Simulation summary

Crystal & Space group & Functional & Volume per atom [Å³/atom] \\
\hline
Lu2PtO2 & I4/mmm & WC & 15.7 \\